TiCoSi (space group P31m), neutral Si vacancy defect (Vac_{Si}) (next to 6 Co and 3 Ti), 27-atom simulation cell; vdW-DF-C09; density of states within about 0.4 eV of the Fermi energy: 0.783 states/eV per atom
TiCoNiSi6 (space group P3m1); DFT-LDA; density of states within about 0.4 eV of the Fermi energy: 0.285 states/eV per atom
Hf3TiCN3 (space group R3m), B substituting for N (site 1 of 3), 8.33% B; BLYP; density of states within about 0.4 eV of the Fermi energy: 0.296 states/eV per atom
Ti4Ge3Si5 (space group C2); r2SCAN meta-GGA; density of states within about 0.4 eV of the Fermi energy: 0.339 states/eV per atom
Pt3Pd3SiGe2 (space group P-6); MS2; density of states within about 0.4 eV of the Fermi energy: 0.195 states/eV per atom
Ta2AsP (space group Imm2), Zr dopant on a Ta site (Zr_{Ta}) (next to 2 As and 4 P), substituted fraction x = 1/18; DFT (PBE); density of states within about 0.4 eV of the Fermi energy: 0.229 states/eV per atom
TaTi3Si4 (space group Pmmm); r2SCAN meta-GGA; density of states within about 0.4 eV of the Fermi energy: 0.538 states/eV per atom
WIr3O8 (space group R-3); DFT (PBEsol); density of states within about 0.4 eV of the Fermi energy: 0.320 states/eV per atom
R8 Ge, substitutional Al (Al_{Ge}) (site 1 of 2), substituted fraction x = 1/32; GFN1-xTB (tight binding); density of states within about 0.4 eV of the Fermi energy: 0.222 states/eV per atom
PbCdTe2 (space group R-3m), Al dopant on a Cd site (Al_{Cd}), x_Al = 25%; r²SCAN+SOC; density of states within about 0.4 eV of the Fermi energy: 0.199 states/eV per atom
Hf5C4N (space group R-3m), neutral C self-interstitial (C_{i}), 30-atom simulation cell; DFT-LDA; density of states within about 0.4 eV of the Fermi energy: 0.206 states/eV per atom
WReO6 (space group P4/mmm), neutral O vacancy defect (Vac_{O}) (next to 1 Re and 1 W), 32-atom simulation cell; DFT (PBE); density of states within about 0.4 eV of the Fermi energy: 0.247 states/eV per atom
ThRu2B2 (space group Fddd), neutral B self-interstitial (B_{i}), 30-atom simulation cell; DFT (PBEsol); density of states within about 0.4 eV of the Fermi energy: 0.406 states/eV per atom
Cr2AlB2 MAB phase, Ga dopant on an Al site (Ga_{Al}), (100) biaxial strain ε∥ = +1% (ordered-cell indexing), 1 of 5 sublattice sites; DFT (PBEsol); density of states within about 0.4 eV of the Fermi energy: 0.539 states/eV per atom
NbSnPtSe4S2, nanosheet; DFT-LDA (remark: doubtful); density of states within about 0.4 eV of the Fermi energy: 0.388 states/eV per atom
SnO, In dopant on a Sn site (In_{Sn}) in a sheet, x_In = 12.5%; PBE+D3(BJ) (remark: doubtful); density of states within about 0.4 eV of the Fermi energy: 0.184 states/eV per atom
MnP-type NiSi, Al dopant on a Si site (Al_{Si}), substituted fraction x = 1/16; DFT-LDA; density of states within about 0.4 eV of the Fermi energy: 0.285 states/eV per atom
Ta3Pb3SeS5 (space group P31m); DFT (PBE) (remark: doubtful); density of states within about 0.4 eV of the Fermi energy: 0.322 states/eV per atom
TaNbMoP3 (space group R3), Te dopant on a P site (Te_{P}), substituted fraction x = 1/12; DFT (PBEsol); density of states within about 0.4 eV of the Fermi energy: 0.416 states/eV per atom
L12 AgPt3 (space group Pm-3m); DFT (PBE); density of states within about 0.4 eV of the Fermi energy: 0.918 states/eV per atom; GH: 62.69 GPa; modulus of elasticity (Hill average): 170.5 GPa; mixing enthalpy (reference states: Ag and Pt, both in space group Fm-3m): 27.20 meV per atom; ν_VRH: 0.360; longitudinal sound velocity vl (polycrystalline): 3.988 km s⁻¹
Sn7Si5 (space group P3m1), Al dopant on a Sn site (Al_{Sn}) (site 6 of 7), x_Al = 4.76%; DFT (PBEsol); density of states within about 0.4 eV of the Fermi energy: 0.199 states/eV per atom
Cu2CdSnO4 (space group P312), neutral Cu vacancy defect (Vac_{Cu}), 24-atom simulation cell; PBE+rVV10L+U (remark: doubtful); density of states within about 0.4 eV of the Fermi energy: 0.251 states/eV per atom
Sn2SSe2Te (space group P3m1), neutral Te vacancy, 24-atom cell; PBE+D3(BJ); density of states within about 0.4 eV of the Fermi energy: 0.307 states/eV per atom
TaWSe4 (space group P-6m2), P substituting for Se (next to 3 W), under +0.5% of biaxial strain in the (0001) plane, 1 in 16; DFT (PBE) (remark: doubtful); density of states within about 0.4 eV of the Fermi energy: 0.447 states/eV per atom